Simulation summary

When LiCdF₄ (No. 2) is calculated with r²SCAN, the computed bandgap energy is 1.2 eV.
We ran r²SCAN on EuYCuSeS₂ (No. 63) and found that its electron mass parallel to the a-axis is 0.48 m_0, its electron mass parallel to the c-axis is 1.2 m_0 and its me* along b is 1.9 m_0.
When CaCu2F6 (C2/m) is calculated with r2SCAN shifted to the HSE06 gap, the refractive index n at 25° from [100] (λ = 589 nm) is 1.42, the n at 589 nm along the indicatrix axis 59° from the crystallographic c axis is 1.49 and the n (E ∥ b, λ = 589 nm) is 1.58.
We ran r2SCAN+U on Mn₄O₇F (No. 7) and found that its computed band gap of the insulating spin channel is 2.92 eV.
We ran r²SCAN on Sc₆ZnP₂Se₃ (No. 12) and found that its partial DOS of Sc 3d states at EF per eV and Sc atom is 0.53, its partial DOS of Zn 3d states at EF per eV and Zn atom is 0.009, its partial DOS of P 3p states at EF per eV and P atom is 0.055 and its partial DOS of Se 4p states at EF per eV and Se atom is 0.073.
We ran r2SCAN+U on TlMgCrF₆ (No. 46) and found that its effective mass of electrons is 2.70 m_0.
We ran r²SCAN on Sr₂Pt₆SiAs (No. 166) and found that its partial DOS of Sr 4d states at EF per eV and Sr atom is 0.21, its partial DOS of Pt 5d states at EF per eV and Pt atom is 0.26, its partial DOS of Si 3p states at EF per eV and Si atom is 0.33, its partial DOS of As 4s states at EF per eV and As atom is 0.068 and its partial DOS of As 4p states at EF per eV and As atom is 0.15.
When Ca₂MgCu₃Sn₄ (No. 115) is calculated with r²SCAN, the resistivity–mean free path product along the worst axis is 27.9 ×10⁻¹⁶ Ω m².
When Lu₂Cu(SO₄)₂(TeO₃)₂ (No. 2) is calculated with r²SCAN, the Pugh's ratio B/G is 1.83, the speed of longitudinal sound waves is 4.00 km s⁻¹, the vt is 2.25 km s⁻¹, the vm is 2.50 km s⁻¹, the θ_Debye is 309 K and the minimum phonon thermal conductivity is 0.81 W m-1 K-1.
When Cs2EuBr2Cl2 (I4/mmm) is calculated with r2SCAN+rVV10, the effective density of states in the valence band at 300 K is 1e+21 per cm³ and the E(VB) − E(VB−1) in the spin channel of the valence-band maximum is 0.00 eV.
When Ag₃PuCl₆ (No. 148) is calculated with r2SCAN+rVV10, the Pu-site μ_spin magnitude (incl. SOC) is 4.55 μB and the net spin magnetic moment including spin–orbit interaction is 4.85 μB per formula unit.
We ran r²SCAN on SrPtAl (P213) and found that its magnitude of the Al quadrupole coupling constant is 16.3 MHz and its highest NQR transition frequency for Al is 4.88 MHz.
When Cu₃NiBr₈ (No. 12) is calculated with r2SCAN+U+rVV10, the total magnetic moment per atom is 0.0 μB/atom.
When C₅H₁₆N₂O₁₁S₂U (No. 2) is calculated with r2SCAN+rVV10, the mean net atomic charge of N from Bader analysis is -1.10 e, the mean net atomic charge of H from Bader analysis is 0.25 e, the mean net atomic charge of U from Bader analysis is 3.13 e, the mean net atomic charge of C from Bader analysis is 0.26 e, the mean net atomic charge of O from Bader analysis is -1.31 e and the mean net atomic charge of S from Bader analysis is 4.08 e.
We ran HSE06 on KCr2F12 (P-1) and found that its computed bandgap energy is 0.0 eV.
We ran r2SCAN+rVV10 on CH₅MnO₄P (No. 62) and found that its in-plane electron effective mass is 0.52 m_0, its electron DOS effective mass is 0.53 m_0, its Nc at 300 K is 9.7e+18 per cm³, its energy of the next same-spin conduction band above the lowest conduction band is 0.28 eV, its effective mass (holes) is 20 m_0 and its mh* (∥ layers) is 16 m_0.